Simulation summary

When AlHfOx glass (Al:Hf = 62:38) is calculated with r2SCAN+rVV10 (remark: a learned potential made the glass; this method failed its lab check; its conductivities tend to be low), the Allen–Feldman κ at 100 K is 0.375 W/mK, the Allen–Feldman κ at 150 K is 0.575 W/mK, the Allen–Feldman κ at 200 K is 0.738 W/mK, the Allen–Feldman κ at 250 K is 0.861 W/mK, the Allen–Feldman κ at 400 K is 1.07 W/mK and the Allen–Feldman κ at 500 K is 1.14 W/mK.
We ran r2SCAN+rVV10 on ZnSnGaOx glass (Zn:Sn:Ga = 64:29:7) (remark: a learned potential made the glass; this method failed its lab check; its conductivities tend to be low) and found that its Allen–Feldman κ at 600 K is 0.905 W/mK.